Computed values

DFT-HSE06 gives VTi2Si3C6 [P3m1] (+2% uniaxial strain along [11-20], other dimensions held) a density of states N(E) averaged over approximately EF ± 0.4 eV of 0.180 states/eV per atom.
mBEEF predicts that Ti8Ru3Cu5 [P4mm] has a density of states N(E) averaged over approximately EF ± 0.4 eV of 0.993 states/eV per atom.
DFT (LDA) predicts that V4Ir4Zn3Cu [I4mm] has a density of states N(E) averaged over approximately EF ± 0.4 eV of 0.430 states/eV per atom.
M06-SX gives In4B2P5Sb [P3m1] (with the lattice vectors of Ga4B2P5Sb) (remark: doubtful) a density of states N(E) averaged over approximately EF ± 0.4 eV of 0.071 states/eV per atom.
DFT (LDA) gives FeGa4 [P4/mmm] a density of states N(E) averaged over approximately EF ± 0.4 eV of 0.664 states/eV per atom, a spin polarization ratio near the Fermi energy of -24.08 % and a max. atomic spin moment ms of 1.149 Bohr magnetons.
DFT-PBEsol gives PuFe2Si2 [I4/mmm] (remark: not the ground state) a density of states N(E) averaged over approximately EF ± 0.4 eV of 2.131 states/eV per atom and a max. atomic spin moment ms of 4.554 Bohr magnetons.
DFT-HSE06 gives Ti2ZrMoSe8 [C2/m] a density of states N(E) averaged over approximately EF ± 0.4 eV of 0.188 states/eV per atom, a spin polarization ratio near the Fermi energy of 65.60 % and a max. atomic spin moment ms of 1.773 Bohr magnetons.
DFT-PBEsol predicts that PtV [P4/mmm] (with the lattice vectors of PtMn) has a density of states N(E) averaged over approximately EF ± 0.4 eV of 0.976 states/eV per atom.
DFT-r2SCAN gives Y8S3 [R-3m] a density of states N(E) averaged over approximately EF ± 0.4 eV of 0.999 states/eV per atom.
MS1 predicts that CrPt9Au2 [P4/mmm] (with the lattice vectors of CrPt9Cu2) has a density of states N(E) averaged over approximately EF ± 0.4 eV of 0.932 states/eV per atom, a spin polarization ratio near the Fermi energy of 10.63 % and a max. atomic spin moment ms of 2.487 Bohr magnetons.
DFT-PBEsol predicts that TaNbCo4 [P-3m1] (P-3m1 ordered phase, 38% dissimilar pairs) has a density of states N(E) averaged over approximately EF ± 0.4 eV of 1.430 states/eV per atom, a spin polarization ratio near the Fermi energy of -5.26 %, a max. atomic spin moment ms of 0.385 Bohr magnetons and a ΔE relative to the P63mc configuration of -0.590 meV atom⁻¹.
SOGGA gives Ba4ZrAgO8 [Cmmm] a density of states N(E) averaged over approximately EF ± 0.4 eV of 0.193 states/eV per atom.
DFT-r2SCAN gives Ti4Ru2Fe4Ir2Zn3Ga [Fmm2] (remark: doubtful) a density of states N(E) averaged over approximately EF ± 0.4 eV of 0.663 states/eV per atom, a spin polarization ratio near the Fermi energy of -42.54 % and a max. atomic spin moment ms of 2.418 Bohr magnetons.
rev-vdW-DF2 gives Hf4VS9Te [P3m1] (on the lattice of Hf4ZrS9Te) a density of states N(E) averaged over approximately EF ± 0.4 eV of 0.299 states/eV per atom, a spin polarization ratio near the Fermi energy of 58.52 % and a max. atomic spin moment ms of 1.254 Bohr magnetons.
vdW-DF-cx predicts that Cd2SnGeAs4 [Fmm2] has a density of states N(E) averaged over approximately EF ± 0.4 eV of 0.167 states/eV per atom.
HSE06+D3(BJ) predicts that HfZr3STe7 [P3m1] ((0001) biaxial strain, ε = +0.8%) has a density of states N(E) averaged over approximately EF ± 0.4 eV of 0.145 states/eV per atom.